Calculated properties

CoSi [P213], V_Si–Cl complex | r2SCAN meta-GGA (remark: not checked against measurements; the small cell strains the interstitial, raising its energy) | log10 of the vacancy concentration per host atom required to trap 50% of the Cl at 100 °C: -93.7 | log10 of the vacancy concentration per host atom required to trap 50% of the Cl at 400 °C: -52.1 | log10 of the vacancy concentration per host atom required to trap 50% of the Cl at 800 °C: -32.9
RuTi [Pm-3m], V_Ti–Cl complex | r2SCAN meta-GGA (remark: not checked against measurements) | log10 of the vacancy concentration per host atom required to trap 50% of the Cl at 100 °C: -58.7 | log10 of the vacancy concentration per host atom required to trap 50% of the Cl at 400 °C: -33.2 | log10 of the vacancy concentration per host atom required to trap 50% of the Cl at 800 °C: -21.4